{"formula": "an intermediate of the gas-phase ligand exchange TaH3Cp2 + AlCl3 → TaH3CpCl + AlCpCl2", "case": "singlet, with both the old and the new bonds", "xc": "ωB97X-D3(BJ)", "interatomic distance R(Ta-C) for the bond cleaved during the reaction [angstrom]": 2.42, "Mayer bond order for the tantalum–carbon bond that undergoes cleavage in the reaction": 1.07, "interatomic distance R(Al-Cl) for the bond cleaved during the reaction [angstrom]": 2.27, "Mayer bond order for the aluminum–chlorine bond that undergoes cleavage in the reaction": 0.70, "separation of the tantalum and chlorine atoms between which the reaction forms a bond [angstrom]": 2.54, "bond order (Mayer) of the Ta–Cl bond formed on going from reactants to products": 0.54}
{"formula": "the gas-phase silylation Ta(CH3)3Cl2 + Si2H6 → Ta(SiH3)(CH3)2Cl2 + SiH3CH3", "xc": "ωB97X-D3(BJ)", "reacting Ta-C bond length in reactant 1 [angstrom]": 2.14, "MBO of the reacting Ta–C bond in reactant 1": 1.10, "Hirshfeld atomic charge on tantalum in reactant 1 [e]": 0.68, "Si-Si bond length (reacting bond, second reactant) [angstrom]": 2.33, "Mayer bond order (MBO) of the second reactant's reacting Si–Si bond": 0.95, "Hirshfeld partial charge on Si at the reaction site of the second reactant [e]": 0.2}
{"formula": "initial complex of TaH₂(CH₃)Cl₂ with BH₃ on the gas-phase ligand-exchange pathway to TaH₃Cl₂ + BH₂CH₃", "case": "singlet state", "xc": "ωB97X-D3(BJ)", "interatomic distance R(Ta-C) for the bond cleaved during the reaction [angstrom]": 2.15, "Mayer bond order for the tantalum–carbon bond that undergoes cleavage in the reaction": 1.15, "interatomic distance R(B-H) for the bond cleaved during the reaction [angstrom]": 1.26, "Mayer bond order for the boron–hydrogen bond that undergoes cleavage in the reaction": 0.62, "separation of the tantalum and hydrogen atoms between which the reaction forms a bond [angstrom]": 2.02, "bond order (Mayer) of the Ta–H bond formed on going from reactants to products": 0.32}